Computed values

Ca2Ni3O8 (space group C2/m) by r2SCAN => volume 11.0 Å³ per atom
actinium sulfide (Ac2S3) (space group R-3c) by r2SCAN => calculated energy band gap 3.45 eV
SrNbO3 (space group Pnma) by r2SCAN => energy width ΔE of the transparent range above the lowest plasmon resonance 2.72 eV, width of the photon-energy interval showing hyperbolic behaviour 0.00 eV, chroma 87, CIELAB lightness 62, CIELAB red–green component 50, b* component in CIE L*a*b* color space 71
Ta5Ga3 (space group I4/mcm), (301) facet by r2SCAN => surface energy γ 2.54 J/m²